Computed values

crystal & case & method & TS entropy for step 2 of 2 at 298 K and 1 bar relative to the separated reactants, triplet path [J/(mol K)] & ΔZPE‡ (triplet path, step 2 of 2, relative to separated reactants) [kJ mol⁻¹] \\
\hline
the gas-phase silylation Ni(dmap)2 + SiH2Cl2 → Ni(SiHCl2)(dmap) + Hdmap & Hdmap: 1-dimethylamino-2-propanol, dmap: 1-dimethylamino-2-propoxide & ωB97X-D3(BJ) & -168.6 & 8.1 \\